Calculated properties

cubic LiCaPd2H6 (lithium calcium palladium hydride) [Fm-3m, no. 225]; r2SCAN; logarithmic average phonon frequency ω_log in r2SCAN: 57.2 meV; clean-limit London penetration depth (r2SCAN): 39 nm; ξ_clean (r²SCAN): 784 nm; relative spread of the superconducting gap Δk across the Fermi surface in r2SCAN: 33 %; λep⟨(ħω)²⟩ with the r²SCAN functional: 3906 meV²; thermodynamic critical field Hc at 0 K: 9 mT
trigonal LiScS2 (lithium scandium sulfide) [P-3m1, no. 164]; HSE06; calculated electronic band gap: 2.40 eV
tetragonal intermetallic Hf2Zn [I4/mmm, no. 139]; r2SCAN; phonon-limited resistivity at 300 K along the most conductive direction (r2SCAN): 26.26 μΩ cm; ratio of the largest to the smallest principal resistivity calculated with r2SCAN: 1.82; phonon-limited resistivity at 77 K from the Ziman formula (r2SCAN): 5.84 μΩ cm; r2SCAN phonon-limited TCR at 300 K: 0.35 % per K; Drude momentum relaxation time at T = 300 K calculated with r²SCAN: 8.4 fs; ħω_p (r²SCAN): 4.33 eV
NbO(AsO4) [P4/n]; r2SCAN; ρ: 4.67 g/cm3; decomposition energy ΔEd (compound minus competing phases): -49 meV per atom; crystal binding energy relative to isolated atoms: 5.47 eV atom⁻¹
trigonal LuAgCd2Se4 (lutetium silver cadmium selenide) [P3m1, no. 156], temperature: 300, bands: hse06, carriers: electrons, doping: 19; strained cells' stresses (r2SCAN+rVV10); longitudinal elastic constant supplied to AMSET: 77 GPa
Ni3Al4 [P4/mmm]; PBEsol; square-wire resistivity ρ (w = 8 nm, T = 300 K): 16.2 μΩ cm
AlB2-type ThSi2; r2SCAN with the coupling to phonons; electronic specific heat coefficient γ calculated with r2SCAN: 4.11 mJ/(mol K²)
rhombohedral Sr2NF [R-3m, no. 166]; r2SCAN+rVV10 (remark: without LO-TO splitting); highest phonon wavenumber at q = 0 (without LO–TO splitting): 434 1/cm
monoclinic PbGe2O5 [C2/c, no. 15]; r2SCAN; electron density-of-states effective mass: 1.35 m_0; smallest principal value of the conduction-band effective mass tensor: 0.70 m_0; effective electron mass mn* in the direction of largest mass: 2.55 m_0; energy separation to the next conduction band at the CBM: 1.32 eV; DOS effective mass md* for holes: 1.66 m_0; smallest principal effective mass of holes: 0.87 m_0
LuZrF7 [P21]; r2SCAN; formation enthalpy: -4.18 eV atom⁻¹
tetragonal ordered PtIn1.5Al0.5 [I-42d, no. 122]; PBEsol; net magnetic moment μ: 0.00 μB/atom
orthorhombic intermetallic LaIn2 [Imma, no. 74]; PBEsol; cell volume per atom: 27.3 Å³ per atom
RbLiSiO3 [Cc]; HSE06; calculated smallest valence-to-conduction band separation at the same k-point: 6.41 eV
hexagonal La2Rh2I (lanthanum rhodium iodide) [P63/mmc, no. 194]; r2SCAN+rVV10; formation enthalpy: -1.02 eV atom⁻¹
LiZn2BO4 [Pc]; r2SCAN; mh* along the heaviest direction: 7.21 m_0; VB1–VB2 splitting at the VBM: 0.10 eV; closest approach in energy of the next band to the lowest conduction band in the vicinity of the CBM: 2.64 eV; minimum energy spacing between the highest and second-highest valence bands near the band edge: 0.10 eV; splitting between the spin-up and spin-down conduction band minima: 0.00 eV; depth of the highest opposite-spin valence state below the valence band maximum: 0.00 eV
tetragonal ZnNi(CN)4 [I-4m2, no. 119]; PBE0; PBE0 band gap: 5.08 eV
Zn2Al3Sb3Se2 [C2]; HSE06; calculated electronic band gap: 1.95 eV
GeSb2I2 [R-3m]; r2SCAN+rVV10; cell volume per atom: 35.6 Å³ per atom
GaAlCl4 [I41/a]; r2SCAN+rVV10; ρ: 2.55 g/cm3; decomposition energy ΔEd (compound minus competing phases): 37 meV per atom; crystal binding energy relative to isolated atoms: 3.51 eV atom⁻¹
monoclinic Cs2SbO2(AsO4) [P21/m, no. 11], temperature: 300; Boltzmann equation in PET-MAD, on a structure that the potential relaxed and DFT didn't; relative coherence contribution to the lattice thermal conductivity at 300 K (BTE, machine-learned potential): 15 %; relative contribution of four-phonon processes to the scattering of heat-carrying modes at 300 K, from the Boltzmann transport equation with a machine-learned potential: 14 %; MLIP-BTE mean free path Λ50 at 50% thermal conductivity accumulation at 300 K: 6.8 nm
tetragonal Na5Li4Ta3S12 (sodium lithium tantalum sulfide) [I-42m, no. 121]; r2SCAN; ρ: 2.98 g/cm3; crystal binding energy relative to isolated atoms: 4.30 eV atom⁻¹
orthorhombic intermetallic Re2Pt [Pnma, no. 62]; r2SCAN; ρ: 21.44 g/cm3; decomposition energy ΔEd (compound minus competing phases): 80 meV per atom; crystal binding energy relative to isolated atoms: 6.98 eV atom⁻¹; electronic DOS g(EF): 0.61 per eV per atom
tetragonal LaNbO4 (lanthanum niobium oxide) [I41/amd, no. 141], temperature: 300; Boltzmann equation in PET-MAD, on a structure that the potential relaxed and DFT didn't; mean phonon thermal conductivity κph at 300 K from the Peierls-Boltzmann equation with a learned interatomic potential: 5.02 W m⁻¹ K⁻¹; lattice thermal conductivity along the most conductive direction at 300 K from the Boltzmann transport equation with a machine-learned potential: 6.80 W m⁻¹ K⁻¹; Boltzmann-transport lattice thermal conductivity κl along the poorest-conducting direction at 300 K from a machine-learned force field: 4.13 W m⁻¹ K⁻¹; lattice thermal conductivity anisotropy ratio κ_max/κ_min at 300 K (BTE, machine-learned potential): 1.65; isotopically pure mean κL at 300 K (MLIP, BTE): 5.03 W m⁻¹ K⁻¹; mean frequency-normalised phonon linewidth at 300 K from MLIP-based Boltzmann transport: 2.9 %
orthorhombic Y3RhP (yttrium rhodium phosphide) [Cmcm, no. 63]; r2SCAN; net magnetic moment μ: 0.15 μB/atom